HSE06 run on KCaGd2Y3O5Cl6 (Cm) finished: theoretical minimum vertical gap between the valence and conduction bands = 1.11 eV, mass density = 3.74 g/cm³, energy above the convex hull of competing phases = 50 meV/atom
HSE06 run on aluminum tungsten nitride Al₂W₃N₆ (No. 63) finished: theoretical minimum vertical gap between the valence and conduction bands = 2.01 eV
r²SCAN+U run on lanthanum cobalt aluminum oxide LaCo₂AlO₅ (No. 63) finished: theoretical minimum vertical gap between the valence and conduction bands = 3.03 eV
HSE06 run on Sr2CdO2I2 (P21/c) finished: theoretical minimum vertical gap between the valence and conduction bands = 4.15 eV
HSE06 run on silver tungsten oxide Ag₄WO₅ (No. 90) finished: theoretical minimum vertical gap between the valence and conduction bands = 2.46 eV, theoretical band gap with SOC = 2.42 eV, mass density = 7.41 g/cm³, energy above the convex hull of competing phases = 16 meV/atom
HSE06 run on MoV₃Ba₂O₄F₁₇ (No. 1) finished: theoretical minimum vertical gap between the valence and conduction bands = 5.11 eV, mass density = 2.64 g/cm³, energy above the convex hull of competing phases = 29 meV/atom
r²SCAN run on magnesium niobium nitride Mg₂NbN₃ (No. 9) finished: theoretical minimum vertical gap between the valence and conduction bands = 2.06 eV
HSE06 run on Rb₂Au₂Sn intermetallic (No. 43) finished: theoretical minimum vertical gap between the valence and conduction bands = 0.87 eV, theoretical band gap with SOC = 0.59 eV
HSE06 run on CaCO3 (P21/c) finished: theoretical minimum vertical gap between the valence and conduction bands = 7.89 eV
HSE06 run on sodium silver iron sulfide NaAg₂Fe₅S₉ (No. 4) finished: theoretical minimum vertical gap between the valence and conduction bands = 1.63 eV
HSE06 run on Sc4C3 (I-43d) finished: theoretical minimum vertical gap between the valence and conduction bands = 0.97 eV
r²SCAN+rVV10 run on Ga₂SiS₅ (No. 23) finished: theoretical minimum vertical gap between the valence and conduction bands = 2.21 eV
HSE06 run on iron selenide Fe₂Se₃ (No. 59) finished: theoretical minimum vertical gap between the valence and conduction bands = 1.87 eV
r²SCANh run on strontium gallium oxide SrGa₄O₇ (No. 176) finished: theoretical minimum vertical gap between the valence and conduction bands = 4.73 eV, mass density = 5.38 g/cm³
HSE06 run on MoNbO₃BrF₄ (No. 2) finished: theoretical minimum vertical gap between the valence and conduction bands = 2.91 eV
r²SCAN+rVV10 run on zinc gallium hafnium sulfide ZnGa₂HfS₆ (No. 164) finished: theoretical minimum vertical gap between the valence and conduction bands = 0.53 eV